r2SCAN meta-GGA run on F-43m SiGe host with thallium incorporated at 3.12% of the silicon lattice positions (7.3×10²⁰ cm⁻³), neutral dopants arranged periodically in an ordered alloy, fixed undoped r2SCAN cell, without spin-orbit interaction (remark: the same calculation in HSE06 missed its lab check) finished: hole optical mass from rigid-band filling of the pure host to the same carrier concentration = 0.317 m_e, unscreened ħω_p (undoped host, rigid bands, same hole concentration) = 1.78 eV
TASK on r2SCAN geometries run on heavily tellurium-doped 3C-SiC (F-43m) with 0.926% carbon-site substitution (4.5×10²⁰ cm⁻³), non-SOC calculation, ordered array of neutral impurities, host at its undoped r2SCAN lattice constants (remark: the same calculation in HSE06 missed its lab check) finished: rigid-band electron optical effective mass of the undoped host at equal carrier density = 0.327 m_e, unscreened plasma energy of the undoped host in the rigid-band approximation at the same electron concentration = 1.94 eV
LAK on r2SCAN geometries run on P-4m2 phase of Si₃Ge with tellurium substituted for 2.08% of its silicon atoms (7.5×10²⁰ dopants per cm³), ordered alloy, periodic array of neutral dopants, site beside 2 Si and 2 Ge, at the undoped r2SCAN lattice, site symmetry mm2, no spin-orbit coupling (remark: the same calculation in HSE06 missed its lab check; another form is close in energy, and other methods may prefer it; the sampled k-points may miss some valleys) finished: optical mass of the pristine host at the same free-electron density with compensating jellium = 0.474 m_e, unscreened ħω_p (undoped host, same electron count, jellium background) = 2.09 eV
r2SCAN on r2SCAN+rVV10 geometries run on 2H-MoSe₂ (P63/mmc) with a substitutional As_Se density of 3.2×10²⁰ cm⁻³ (1% of the Se sublattice), bulk layered host at its undoped r2SCAN+rVV10 lattice constants, regularly spaced neutral dopants, without spin-orbit effects (remark: the same calculation in HSE06 missed its lab check) finished: hole optical mass from rigid-band filling of the pure host to the same carrier concentration = 0.960 m_e, unscreened ħω_p (undoped host, rigid bands, same hole concentration) = 0.681 eV
r2SCAN meta-GGA run on P-4m2 phase of Si₃Ge with aluminum substituted for 6.25% of its germanium atoms (7.5×10²⁰ dopants per cm³), neutral dopants arranged periodically in an ordered alloy, fixed undoped r2SCAN cell, without spin-orbit interaction (remark: the same calculation in HSE06 missed its lab check) finished: hole optical mass from rigid-band filling of the pure host to the same carrier concentration = 0.344 m_e, unscreened ħω_p (undoped host, rigid bands, same hole concentration) = 1.74 eV
HSE06 on r2SCAN geometries run on As-doped Si (Fd-3m, 3.9×10²⁰ cm⁻³, 0.781 at.% substitutional As), non-SOC calculation, ordered array of neutral impurities, host at its undoped r2SCAN lattice constants (remark: this method missed its lab check) finished: rigid-band electron optical effective mass of the undoped host at equal carrier density = 0.333 m_e, unscreened plasma energy of the undoped host in the rigid-band approximation at the same electron concentration = 1.27 eV
HSE06 on r2SCAN geometries run on F-43m SiGe host with phosphorus incorporated at 1.56% of the silicon lattice positions (3.7×10²⁰ cm⁻³), neutral dopants arranged periodically in an ordered alloy, fixed undoped r2SCAN cell, without spin-orbit interaction (remark: this method missed its lab check) finished: rigid-band electron optical effective mass of the undoped host at equal carrier density = 0.326 m_e, unscreened plasma energy of the undoped host in the rigid-band approximation at the same electron concentration = 1.25 eV
LAK on r2SCAN+rVV10 geometries run on 2H-WS₂:Nb (P63/mmc, 12.5% W-site substitution, [Nb] = 2.3×10²¹ cm⁻³), bulk layered host at its undoped r2SCAN+rVV10 lattice constants, regularly spaced neutral dopants, without spin-orbit effects (remark: the same calculation in HSE06 missed its lab check) finished: hole optical mass from rigid-band filling of the pure host to the same carrier concentration = 0.848 m_e, unscreened ħω_p (undoped host, rigid bands, same hole concentration) = 1.93 eV
TASK on r2SCAN geometries run on heavily bismuth-doped silicon (Fd-3m, 3.12% of sites substituted, 1.5×10²¹ cm⁻³), non-SOC calculation, ordered array of neutral impurities, host at its undoped r2SCAN lattice constants (remark: the same calculation in HSE06 missed its lab check) finished: rigid-band electron optical effective mass of the undoped host at equal carrier density = 0.360 m_e, unscreened plasma energy of the undoped host in the rigid-band approximation at the same electron concentration = 2.44 eV
HSE06 on r2SCAN geometries run on Si₃Ge:B (P-4m2, 12.5% of Ge sites, [B] = 1.5×10²¹ cm⁻³), neutral dopants arranged periodically in an ordered alloy, fixed undoped r2SCAN cell, without spin-orbit interaction (remark: this method missed its lab check) finished: hole optical mass from rigid-band filling of the pure host to the same carrier concentration = 0.375 m_e, unscreened ħω_p (undoped host, rigid bands, same hole concentration) = 2.36 eV
HSE06 on r2SCAN geometries run on F-43m SiGe host with aluminum incorporated at 3.12% of the silicon lattice positions (7.3×10²⁰ cm⁻³), neutral dopants arranged periodically in an ordered alloy, fixed undoped r2SCAN cell, without spin-orbit interaction (remark: this method missed its lab check) finished: hole optical mass from rigid-band filling of the pure host to the same carrier concentration = 0.323 m_e, unscreened ħω_p (undoped host, rigid bands, same hole concentration) = 1.77 eV
r2SCAN on r2SCAN+rVV10 geometries run on 2H-WSe₂:As (P63/mmc, 6.25% Se-site substitution, [As] = 2.0×10²¹ cm⁻³), bulk layered host at its undoped r2SCAN+rVV10 lattice constants, regularly spaced neutral dopants, without spin-orbit effects (remark: the same calculation in HSE06 missed its lab check; the sampled k-points may miss some valleys) finished: hole optical mass in the jellium-doped pure host at equal carrier density = 0.911 m_e, unscreened plasma energy of the undoped host at the same hole concentration with a jellium background = 1.75 eV
r2SCAN meta-GGA run on 4H-SiC (space group P6₃mc) in which P replaces 2.78% of the C atoms (1.3×10²¹ cm⁻³), periodic neutral impurity centers of 3m symmetry, hexagonal site with a first shell of 4 Si, pristine r2SCAN lattice vectors, non-SOC calculation (remark: the same calculation in HSE06 missed its lab check; another form is close in energy, and other methods may prefer it) finished: rigid-band electron optical effective mass of the undoped host at equal carrier density = 0.443 m_e, unscreened plasma energy of the undoped host in the rigid-band approximation at the same electron concentration = 2.04 eV
LAK on r2SCAN geometries run on F-43m SiGe host with aluminum incorporated at 3.7% of the silicon lattice positions (8.7×10²⁰ cm⁻³), neutral dopants arranged periodically in an ordered alloy, fixed undoped r2SCAN cell, without spin-orbit interaction (remark: the same calculation in HSE06 missed its lab check) finished: hole optical mass from rigid-band filling of the pure host to the same carrier concentration = 0.342 m_e, unscreened ħω_p (undoped host, rigid bands, same hole concentration) = 1.87 eV
TASK on r2SCAN geometries run on Si₃Ge:Bi (P-4m2, 12.5% of Ge sites, [Bi] = 1.5×10²¹ cm⁻³), neutral dopants arranged periodically in an ordered alloy, fixed undoped r2SCAN cell, without spin-orbit interaction (remark: the same calculation in HSE06 missed its lab check) finished: rigid-band electron optical effective mass of the undoped host at equal carrier density = 0.453 m_e, unscreened plasma energy of the undoped host in the rigid-band approximation at the same electron concentration = 2.14 eV
TASK on r2SCAN geometries run on 4H-SiC (P63mc) with Al on 6.25% of the Si sites (3.0×10²¹ cm⁻³), periodic array of neutral dopants, site beside 4 C (hexagonal), at the undoped r2SCAN lattice, site symmetry 3m, no spin-orbit coupling (remark: the same calculation in HSE06 missed its lab check; another form is close in energy, and other methods may prefer it) finished: hole optical mass from rigid-band filling of the pure host to the same carrier concentration = 1.08 m_e, unscreened ħω_p (undoped host, rigid bands, same hole concentration) = 1.97 eV
r2SCAN meta-GGA run on 3C-SiC:Al (F-43m, [Al] = 1.8×10²¹ cm⁻³, 3.7% of Si sites), non-SOC calculation, ordered array of neutral impurities, host at its undoped r2SCAN lattice constants (remark: the same calculation in HSE06 missed its lab check) finished: hole optical mass from rigid-band filling of the pure host to the same carrier concentration = 0.715 m_e, unscreened ħω_p (undoped host, rigid bands, same hole concentration) = 1.86 eV
r2SCAN meta-GGA run on 4H-SiC (P63mc) with N on 2.08% of the C sites (1.0×10²¹ cm⁻³), periodic array of neutral dopants, site beside 4 Si (quasi-cubic), at the undoped r2SCAN lattice, site symmetry 3m, no spin-orbit coupling (remark: the same calculation in HSE06 missed its lab check; another form is close in energy, and other methods may prefer it) finished: rigid-band electron optical effective mass of the undoped host at equal carrier density = 0.430 m_e, unscreened plasma energy of the undoped host in the rigid-band approximation at the same electron concentration = 1.80 eV
LAK on r2SCAN+rVV10 geometries run on 2H-MoSe2 (P63/mmc) with Re on 2% of the Mo sites (3.2×10²⁰ cm⁻³), bulk layered crystal, periodic array of neutral dopants, at the undoped r2SCAN+rVV10 lattice, no spin-orbit coupling (remark: the same calculation in HSE06 missed its lab check) finished: rigid-band electron optical effective mass of the undoped host at equal carrier density = 0.641 m_e, unscreened plasma energy of the undoped host in the rigid-band approximation at the same electron concentration = 0.833 eV
TASK on r2SCAN+rVV10 geometries run on 2H-MoS₂ (P63/mmc) with a substitutional Nb_Mo density of 7.7×10²⁰ cm⁻³ (4.17% of the Mo sublattice), bulk layered host at its undoped r2SCAN+rVV10 lattice constants, regularly spaced neutral dopants, without spin-orbit effects (remark: the same calculation in HSE06 missed its lab check) finished: hole optical mass from rigid-band filling of the pure host to the same carrier concentration = 0.821 m_e, unscreened ħω_p (undoped host, rigid bands, same hole concentration) = 1.14 eV
r2SCAN meta-GGA run on 3C-SiC (F-43m) with Ga on 6.25% of the Si sites (3.0×10²¹ cm⁻³), periodic array of neutral dopants, at the undoped r2SCAN lattice, no spin-orbit coupling (remark: the same calculation in HSE06 missed its lab check) finished: hole optical mass from rigid-band filling of the pure host to the same carrier concentration = 0.734 m_e, unscreened ħω_p (undoped host, rigid bands, same hole concentration) = 2.38 eV
LAK on r2SCAN geometries run on P-4m2 phase of Si₃Ge with indium substituted for 1.04% of its silicon atoms (3.8×10²⁰ dopants per cm³), ordered alloy, periodic array of neutral dopants, site beside 2 Si and 2 Ge, at the undoped r2SCAN lattice, site symmetry mm2, no spin-orbit coupling (remark: the same calculation in HSE06 missed its lab check; another form is close in energy, and other methods may prefer it) finished: hole optical mass from rigid-band filling of the pure host to the same carrier concentration = 0.340 m_e, unscreened ħω_p (undoped host, rigid bands, same hole concentration) = 1.24 eV
LAK on r2SCAN+rVV10 geometries run on 2H-WS₂ (P63/mmc) with a substitutional P_S density of 5.7×10²⁰ cm⁻³ (1.56% of the S sublattice), bulk layered host at its undoped r2SCAN+rVV10 lattice constants, regularly spaced neutral dopants, without spin-orbit effects (remark: the same calculation in HSE06 missed its lab check) finished: hole optical mass from rigid-band filling of the pure host to the same carrier concentration = 0.744 m_e, unscreened ħω_p (undoped host, rigid bands, same hole concentration) = 1.03 eV
HSE06 on r2SCAN geometries run on 3C-SiC (F-43m) with Bi on 3.12% of the Si sites (1.5×10²¹ cm⁻³), periodic array of neutral dopants, at the undoped r2SCAN lattice, no spin-orbit coupling (remark: this method missed its lab check) finished: rigid-band electron optical effective mass of the undoped host at equal carrier density = 0.362 m_e, unscreened plasma energy of the undoped host in the rigid-band approximation at the same electron concentration = 2.40 eV
r2SCAN on r2SCAN+rVV10 geometries run on V-substituted 2H-WSe₂ (P63/mmc, 2% of W replaced, N_V = 3.2×10²⁰ cm⁻³), bulk layered host at its undoped r2SCAN+rVV10 lattice constants, regularly spaced neutral dopants, without spin-orbit effects (remark: the same calculation in HSE06 missed its lab check) finished: hole optical mass from rigid-band filling of the pure host to the same carrier concentration = 0.855 m_e, unscreened ħω_p (undoped host, rigid bands, same hole concentration) = 0.721 eV
r2SCAN on r2SCAN+rVV10 geometries run on 2H-WS₂ (P63/mmc) with a substitutional Ta_W density of 5.7×10²⁰ cm⁻³ (3.12% of the W sublattice), bulk layered host at its undoped r2SCAN+rVV10 lattice constants, regularly spaced neutral dopants, without spin-orbit effects (remark: the same calculation in HSE06 missed its lab check) finished: hole optical mass from rigid-band filling of the pure host to the same carrier concentration = 0.765 m_e, unscreened ħω_p (undoped host, rigid bands, same hole concentration) = 1.02 eV
TASK on r2SCAN geometries run on Si3Ge (P-4m2) with Sb on 12.5% of the Ge sites (1.5×10²¹ cm⁻³), ordered alloy, periodic array of neutral dopants, at the undoped r2SCAN lattice, no spin-orbit coupling (remark: the same calculation in HSE06 missed its lab check; the sampled k-points may miss some valleys) finished: optical mass of the pristine host at the same free-electron density with compensating jellium = 0.450 m_e, unscreened ħω_p (undoped host, same electron count, jellium background) = 2.15 eV
LAK on r2SCAN geometries run on heavily antimony-doped 3C-SiC (F-43m) with 0.926% silicon-site substitution (4.5×10²⁰ cm⁻³), non-SOC calculation, ordered array of neutral impurities, host at its undoped r2SCAN lattice constants (remark: the same calculation in HSE06 missed its lab check) finished: rigid-band electron optical effective mass of the undoped host at equal carrier density = 0.337 m_e, unscreened plasma energy of the undoped host in the rigid-band approximation at the same electron concentration = 1.35 eV
r2SCAN meta-GGA run on Al-doped Si (Fd-3m, 3.9×10²⁰ cm⁻³, 0.781 at.% substitutional Al), non-SOC calculation, ordered array of neutral impurities, host at its undoped r2SCAN lattice constants (remark: the same calculation in HSE06 missed its lab check) finished: hole optical mass from rigid-band filling of the pure host to the same carrier concentration = 0.343 m_e, unscreened ħω_p (undoped host, rigid bands, same hole concentration) = 1.25 eV
r2SCAN meta-GGA run on Al-doped Si (Fd-3m, 9.2×10²⁰ cm⁻³, 1.85 at.% substitutional Al), non-SOC calculation, ordered array of neutral impurities, host at its undoped r2SCAN lattice constants (remark: the same calculation in HSE06 missed its lab check) finished: hole optical mass from rigid-band filling of the pure host to the same carrier concentration = 0.372 m_e, unscreened ħω_p (undoped host, rigid bands, same hole concentration) = 1.85 eV
HSE06 on r2SCAN geometries run on Si (Fd-3m) with B on 1.56% of the Si sites (7.7×10²⁰ cm⁻³), periodic array of neutral dopants, at the undoped r2SCAN lattice, no spin-orbit coupling (remark: this method missed its lab check) finished: hole optical mass from rigid-band filling of the pure host to the same carrier concentration = 0.370 m_e, unscreened ħω_p (undoped host, rigid bands, same hole concentration) = 1.70 eV
LAK on r2SCAN geometries run on F-43m SiGe host with aluminum incorporated at 0.926% of the germanium lattice positions (2.2×10²⁰ cm⁻³), neutral dopants arranged periodically in an ordered alloy, fixed undoped r2SCAN cell, without spin-orbit interaction (remark: the same calculation in HSE06 missed its lab check) finished: hole optical mass from rigid-band filling of the pure host to the same carrier concentration = 0.304 m_e, unscreened ħω_p (undoped host, rigid bands, same hole concentration) = 0.991 eV